Calculations on a surface Zr atom (bonded to 6 O, and to N of the adsorbate; 0.8 Å below the adsorbate-free surface's top heavy atom; one of 2 alike) beside intact adsorbed SiH2(NHtBu)2 on pristine monoclinic ZrO2(-111) (0.75 nm⁻² coverage) with r2SCAN on r2SCAN+rVV10 geometries yield a Zr Bader charge (ground state) of 2.63 e, a Bader charge on Zr in the core-hole state, including the charge of the hole of 2.65 e and a peak-to-peak variation of the initial-state zirconium 3d5/2 shift among like atoms of 0.10 eV.
Calculations on a pair made of an O vacancy and a substitutional La impurity at the Hf site in HfZrO4 (hafnium zirconate) in Pc (polar orthorhombic phase, Hf and Zr in alternate (001) planes, charge -3, on the O site with 2 Hf at 2.04 to 2.13 Å and 1 Zr at 2.17 Å, atom: Zr with 6 O at 2.07 to 2.58 Å, 2.0 Å from the defect) with r²SCAN (remark: the vacancy's electrons may be shared out unevenly) yield a net Bader charge on Zr in the ground state of 1.81 e and a Bader charge difference Δq of Zr (defective minus pristine crystal) of -0.86 e.
Calculations on an extra Zr atom in amorphous Ta50N32O18 (relaxed from the largest voids, mean over sites) with r²SCAN (remark: a learned potential made the glass) yield an atoms-in-molecules (AIM) charge on Zr at the saddle of the easiest diffusion jump of 2.25 e, a Bader atomic volume of Zr at the saddle point of the lowest-barrier jump of 12.3 Å3, a magnetic moment of Zr at the easiest hop's saddle of 0 μB and a first-neighbor distance of Zr at the saddle of the hop with the lowest activation energy of 2.02 Å.
Calculations on a Zr atom (in C12H33N4Zr; bonded to 4 N, and to 2 O of the surface) of reacted Zr(NEtMe)4 (turned into C12H33N4Zr (with H from the slab, on Ga and O)) on amorphous InGaZnO4 with 6.9 OH groups/nm² (0.43 nm⁻² coverage) with r2SCAN on r2SCAN+rVV10 geometries (remark: one small patch, and a learned potential made the glass; the surface is metastable, as it has a lower form; other products may be lower) yield a Zr Bader charge (ground state) of 2.50 e, a Bader charge on Zr in the core-hole state, including the charge of the hole of 2.44 e and a Bader electron gain ΔN of the adsorbate in response to core ionization (overestimates the transferred charge) of 0.34.
With r²SCAN, we obtain for Zr diffusion via vacancies in TiSi2 (titanium disilicide) in Cmcm (replacing titanium, paired with a titanium vacancy, with a < c < b) a Bader charge on Zr at the saddle point of 1.35 e, a magnetic moment of Zr at the transition state of 0 μB, a saddle-point relaxation volume of 19.1 Å3, a nearest zirconium-silicon distance at the transition state of 2.62 Å and a nearest zirconium-titanium distance at the transition state of 3.33 Å.
With r²SCAN, we obtain for Zr diffusion via vacancies in Re (rhenium) in P6_3/mmc (substitutional on the Re site, paired with V_Re) a Bader charge of Zr in the lowest-energy configuration of 1.36 e, a local magnetic moment on Zr in the most stable configuration of 0 μB, a ground-state relaxation volume of 1.0 Å3 and a nearest zirconium-rhenium separation in the lowest-energy state of 2.60 Å.
Calculations on a pair made of a substitutional Zr impurity at the Hf site and a substitutional Y impurity at the Hf site in monoclinic hafnium(IV) oxide in P2_1/c (charge -1, atom: Zr with 7 O at 1.99 to 2.27 Å, part of the defect) with r²SCAN yield a net Bader charge on Zr in the ground state of 2.65 e.
With r²SCAN, we obtain for a pair made of an Al vacancy and a substitutional Zr impurity at the Al site in wurtzite aluminium nitride in P6_3mc (charge -2, atom: Zr with 5 N at 1.93 to 2.48 Å, part of the defect) a net Bader charge on Zr in the ground state of 2.28 e.
Calculations on a substitutional Zr impurity at the Sc site in ScAl in Pm-3m with r²SCAN yield a QTAIM atomic charge q(Zr) of 0.73 e, a local magnetic moment on Zr of 0 μB, a defect relaxation volume of -0.1 Å3, a shortest Zr-Al interatomic distance of 2.93 Å and a shortest Zr-Sc interatomic distance of 3.35 Å.
With r²SCAN, we obtain for Hf on Al's site next to Zr on Al's site in α-Al2O3 in R-3c (charge -2, atom: Zr with 6 O at 2.13 to 2.26 Å, 1 Hf at 2.52 Å and 1 Al at 2.70 Å, part of the defect) a net Bader charge on Zr in the ground state of 1.55 e.